Calculated properties

- gaseous ZrF2(NMe2)⁺, singlet, cation of: (dimethylamido)difluorozirconium: ωB97X-D3(BJ) center–ligand internuclear distance R(Zr–F) 1.876 Å, d(Zr–N) 1.932 Å, ∠F–Zr–F 123 degrees, angle F-Zr-N 111 degrees
- gaseous ZrF4, name: zirconium tetrafluoride: ωB97X-D3(BJ) center–ligand internuclear distance R(Zr–F) 1.900 Å, smallest ∠(F–Zr–F) 109 degrees, largest fluorine–zirconium–fluorine bond angle 110 degrees
- gaseous ZrF3, name: zirconium trifluoride: ωB97X-D3(BJ) center–ligand internuclear distance R(Zr–F) 1.913 Å, ∠F–Zr–F 120 degrees
- the gas-phase protolysis ZrF4 + HI → ZrF3I + HF: ωB97X-D3(BJ) length of the first reactant's zirconium–fluorine bond undergoing reaction 1.90 Å, Mayer bond order of the reacting Zr-F bond in the first reactant 0.92, q(Zr) (Hirshfeld, reactant 1) 1.06 e, r(H-I) for the reacting bond of reactant 2 1.61 Å, MBO(H–I) for the reacting bond in the second reactant 0.99
- gaseous ZrF4(SMe2): PBE0-D3(BJ) Zr-F bond length (central atom to ligand) 1.910 Å, Zr-S bond length (central atom to ligand) 2.852 Å, IAO atomic charge at the Zr center 1.88 e, q(Zr) of the central atom from Bader analysis 2.76 e